Computed values

We ran MACE-MPA-0 (machine-learned potential) on ZrHfSi2 (Pmc21) and found that its volume per atom is 17.3 Å^3/atom. When rock-salt hafnium(IV) carbide (Fm-3m) ((110) in-plane biaxial strain of -3%) is calculated with DFT (PBE) (remark: without LO-TO splitting), the highest-frequency Γ mode without LO–TO splitting is 528 cm^-1. We ran DFT (r2SCAN) on rhombohedral Pt₂CsS₃ (R-3m) and found that its crystallographic density Dx is 6.588 g/cc, its ⟨dNN⟩ is 2.557 Å, its unit-cell edge length a is 7.113 Å, its unit-cell parameter c is 21.38 Å and its average distance from the Cs site to its 6 nearest neighbors is 3.632 Å. When tetragonal AlCuRbN₂ (P-4m2) ((001) in-plane biaxial strain of +1.5%) is calculated with PET-OMat-S (machine-learned potential), the volume per atom is 17.4 Å^3/atom. We ran DFT (PBEsol) on monoclinic ZnCoO₂ (Cm) (-3% biaxial strain in (001), no Poisson relaxation) and found that its net magnetic moment μ is 0.75 μB per atom. We ran DFT (PBE) on orthorhombic AlIn₂NAs₂ (Imm2) and found that its density of states N(E) averaged over approximately EF ± 0.2 eV is 0.088 states/eV per atom, its GH is 29.85 GPa and its VRH Young's modulus is 78.69 GPa. We ran PET-OMat-S (machine-learned potential) on rhombohedral Ba₁₀As₅ClBr₄ (R-3m) (remark: without LO-TO splitting) and found that its highest-frequency Γ mode without LO–TO splitting is 161 cm^-1. When Ag2VNbO6 (Fm-3m) is calculated with GLLB-SC (remark: doubtful), the electron effective mass m* is 0.56 m₀. We ran DFT (PBE) on orthorhombic TaW₃Se₆Te₂ (Pmm2) (remark: doubtful) and found that its density of states N(E) averaged over approximately EF ± 0.4 eV is 0.268 states/eV per atom. We ran r2SCAN+rVV10 on monoclinic NiPt₃GeSi₃ (Pm) (+3% uniaxial deformation along [001]) and found that its density of states N(E) averaged over approximately EF ± 0.2 eV is 0.298 states/eV per atom. When TiSiO4 (F-43m) is calculated with SevenNet-l3i5+D3(BJ) (machine-learned potential) (remark: without LO-TO splitting), the highest-frequency Γ mode without LO–TO splitting is 1044 cm^-1. When tetragonal hafnium zirconate (P-4m2) ((001) in-plane biaxial strain of +1.5%) is calculated with DFT (PBEsol), the computed direct gap Eg,dir is 3.995 eV. We ran DFT (PBEsol) on Mo2Co3Ni3 (P4mm) and found that its density of states N(E) averaged over approximately EF ± 0.2 eV is 1.183 states/eV per atom. When orthorhombic Al₅PAs₃Sb (Imm2) ((001) in-plane biaxial strain of -1.2%) is calculated with TPSS, the computed energy gap is 1.02 eV. When rhombohedral NbBiLi₂O₆ (R3) is calculated with DFT (PBEsol), the mh* (harmonic average over directions) is 2.352 m₀. We ran GFN1-xTB (tight binding) on cubic Ge₇C (P-43m) and found that its wavenumber of the lowest-lying optical phonon at the Brillouin zone centre (negative if imaginary) is 69.73 cm^-1.